We ran rev-vdW-DF2 on La2Cr4SiGe3C2 (I4mm) (remark: doubtful: it includes the strain energy of another functional's geometry) and found that its enthalpy of mixing ΔH_mix from the P4/mmm end members LaCr2Si2C and LaCr2Ge2C is 6.673 meV per atom. When LaCr2SiGeC (P4mm) is calculated with HSE (remark: doubtful: the cell and its end members may not have kept one structure), the enthalpy of mixing ΔH_mix from the P4/mmm end members LaCr2Si2C and LaCr2Ge2C is -85.19 meV per atom.